rev-vdW-DF2 run on the reaction SiH2Cl2* → SiHCl2* + H* on Si-terminated NbSi2(10-12) precovered with 7.8 CH3O per nm², 1.53 nm² cell (remark: this method missed its lab check on clean surfaces' barriers; the saddle has no imaginary mode on a rigid slab; the surface itself rearranges; the layer rearranges into a higher form than its reference, and a lower one may exist) finished: transition-state energy relative to the gas-phase reactant = 1.11 eV
RPBE//rev-vdW-DF2 run on the reaction Si3H8* → SiH3SiH2* + SiH3* on Ru/Si-terminated CsCl-type RuSi(110) precovered with 14.4 Si per nm², 0.97 nm² cell finished: transition-state energy relative to the gas-phase reactant = 1.63 eV
optB88-vdW//rev-vdW-DF2 run on loss of one H atom from adsorbed CH3CH2OH to the Ru(0001) surface, leaving CH3CHOH* and H*, at an oxygen precoverage of 9.8 atoms per nm², 1.02 nm² of surface per periodic cell (remark: the same calculation in rev-vdW-DF2 missed its lab check on clean surfaces' barriers; the barrier may be too high, as the path starts above the reactants' lowest state; any barrier to entering the layer is left out) finished: transition-state energy relative to the gas-phase reactant = 0.05 eV
optB88-vdW//rev-vdW-DF2 run on SiCl4* dissociating to SiCl3* + Cl* on Co/Si-terminated CoSi(100) at 3.2 Me-amd/nm², 1.56 nm² cell, Me-amd: N,N'-dimethylacetamidinate (remark: the same calculation in rev-vdW-DF2 missed its lab check on clean surfaces' barriers; the layer has a lower arrangement that the search missed; the barrier may be too low, as DFT didn't follow the whole path; a lower path may have been missed; any barrier to entering the layer is left out) finished: transition-state energy relative to the gas-phase reactant = -0.31 eV